DFT results

When H at the O position (H(O)) in double perovskite Sr2AlTaO6 (1 out of 24) is calculated with MACE-MPA-0 (machine-learned potential), the ΔE_sub is 4.62 eV.
When Hf2Zr4PtAu3Ni2Al6 in No. 8 is calculated with r2SCAN+rVV10, the enthalpy of formation is -0.77 eV per atom.
We ran r2SCAN on Cs at the Ba position (Cs(Ba)) (8-fold site) in Ba3SiO5 in No. 140 (1 out of 12) and found that its ΔE_sub is 4.33 eV.
When orthorhombic KCNS is calculated with HSE06@PBE, the theoretical energy gap is 5.24 eV.
When Ag at the Cu position (Ag(Cu)) in Cu2ZnSnS4 in No. 121 (1 out of 10) is calculated with PET-MAD-S 1.6 (machine-learned potential), the ΔE_sub is 0.49 eV.
When CoPd2 in No. 71 is calculated with r2SCAN, the net magnetic moment μ is 0.92 μB per atom.
When Cs2SrSnGeSe4 in Cm is calculated with r2SCAN, the mixing energy relative to Cs2SrSn2Se4 and Cs2SrGe2Se4 in the C2/m structure is -3.612 meV atom⁻¹.
When the (100) surface of AgAl8 in I4/mmm (12.8 Å film) is calculated with r2SCAN, the ⟨d_NN⟩ is 2.793 Å, the film thickness (nucleus to nucleus) is 11.28 Å and the shortest nearest-neighbor distance is 2.758 Å.